Calculated properties

According to HISS, a (001) slab of BaPt4In6 (I-42m, No. 121) (10.0 Å thick) has a calculated band gap of 0.00 eV.

At the HISS level, LaPtAlSi2 (I4mm, No. 107) shows a calculated band gap of 0.00 eV.

According to PBEsol, Ni2PdCd4 (I4/mmm) has a calculated band gap of 0.00 eV.

At the HISS level, a (010) slab of Ca2PtP (Amm2, No. 38) (4.3 Å thick) shows a calculated band gap of 0.00 eV.

At the HSE06 level, Cs2Hg3Sn2S8 (P-1, No. 2) shows a calculated band gap of 2.75 eV.

According to LDA (VWN), Ti2NbMo5 (I4/mmm, No. 139) has a calculated band gap of 0.00 eV.

At the r2SCAN level, a (11-20) slab of Al2PAs (R-3m, No. 166) (7.2 Å thick) (remark: doubtful: the gap is so narrow that the bands may be crossed or inverted) shows a calculated band gap of 0.11 eV.

At the HSE06 level, a (010) slab of Y5TiN6 (C2/m, No. 12) (5.0 Å thick) shows a calculated band gap of 0.00 eV.

According to HSE06, a (110) slab of Nb3MoRu (Cmcm, No. 63) (8.7 Å thick) has a calculated band gap of 0.00 eV.

At the HSE06 level, ZrTiWSi2 (Cmmm, No. 65) shows a calculated band gap of 0.00 eV.

At the HSEsol level, Ga5NPAs3 (Cm, No. 8) shows a calculated band gap of 0.55 eV.

According to r2SCAN, a (10-11) slab of Ba3Sr2In4 (P-3m1, No. 164) (18.4 Å thick) has a calculated band gap of 0.00 eV.

According to LDA, RhGaO4 (I41md, No. 109) has a calculated band gap of 0.00 eV.

According to r²SCAN0, Cs4Pb4I3Cl9 (Pm, No. 6) has a calculated band gap of 4.39 eV.

At the HSE12s level, AlB2As3 (I-4m2, No. 119) shows a calculated band gap of 1.32 eV.

At the r²SCAN-L level, the (10-10) surface of Nb2CoAl3 (P63/mmc) (13.3 Å film) shows a calculated band gap of 0.00 eV.

According to PBEsol, Ag2SbF8 (C2/m, No. 12) has a calculated band gap of 0.00 eV.

At the HSEsol+SOC level, the (010) surface of ScBi3S6 (P21/m) (7.7 Å film) shows a calculated band gap of 1.54 eV.

At the PBEsol level, the (110) surface of Mg2NiAg (Fm-3m) (6.7 Å film) shows a calculated band gap of 0.00 eV.

At the HISS level, a (010) slab of Mg6Pd5Sn (Immm, No. 71) (10.0 Å thick) shows a calculated band gap of 0.00 eV.

According to PBEsol, a (11-20) slab of RbHgTlCl6 (P312, No. 149) (3.4 Å thick) has a calculated band gap of 2.74 eV.

According to HSEsol, a (10-10) slab of caesium bromide (ca. 13 Å thick) has a calculated band gap of 4.83 eV.

At the r2SCAN level, a (001) slab of strontium hexafluorogermanate (Fm-3m, No. 225) (12.6 Å thick) shows a calculated band gap of 6.84 eV.

At the r²SCAN+SOC level, a (010) slab of Pd4BiAs3 (Imm2, No. 44) (12.0 Å thick) shows a calculated band gap of 0.00 eV.

At the vdW-DF-cx level, a (101) slab of CaAg4Zn2 (I4/mmm, No. 139) (12.5 Å thick) shows a calculated band gap of 0.00 eV.

According to HSE06, a (10-10) slab of Sc3Cu4Si2 (P-62m, No. 189) (11.0 Å thick) has a calculated band gap of 0.00 eV.

At the PBEsol level, a (100) slab of Y2Ni2Sn (P4/mbm, No. 127) (10.9 Å thick) shows a calculated band gap of 0.00 eV.

At the PBEsol level, a (110) slab of WMn2Si (Fm-3m, No. 225) (4.1 Å thick) shows a calculated band gap of 0.00 eV.

At the rVV10 level, CoPd3Se6 (R-3, No. 148) shows a calculated band gap of 0.00 eV.

According to HSEsol, YFBr2 (Immm, No. 71) has a calculated band gap of 4.80 eV.

According to HSE06, a (11-20) slab of Co3Zn (R-3m, No. 166) (5.0 Å thick) has a calculated band gap of 0.00 eV.

According to PBEsol, a (100) slab of RuIr2Cu2Al4 (I-4m2, No. 119) (8.1 Å thick) has a calculated band gap of 0.00 eV.